## P42/nmc-phase HfO₂ whose cation sites are 12.5% Sc and whose anion sites are 6.25% F, unstressed, disorder represented by a single Hf₂₈Sc₄O₆₀F₄ quasirandom cell
r2SCAN+rVV10 results
remark: this method missed its lab check; the tetragonal cell is distorted, and is tetragonal only on average
energy relative to the polar o-phase (Pca2_1): 51.8 meV per formula unit

## P42/nmc-phase ZrO₂ whose cation sites are 6.25% Sc and whose anion sites are 3.12% F, unstressed, disorder represented by a single Zr₃₀Sc₂O₆₂F₂ quasirandom cell
PBEsol results
remark: the same calculation in r2SCAN+rVV10 missed its lab check
energy relative to the polar o-phase (Pca2_1): 31.6 meV per formula unit